First-principles data

crystal, space group, system, method, remark, workfunction [eV]
Hf3Zr2S9Te, -, "N substituting for S (site 3 of 9) in a sheet, 1 in 18", DFT (PBEsol), doubtful, 6.01
LaPdCd, P-62m, "(10-10) surface, 19.8 Å film", MGGAC, -, 2.98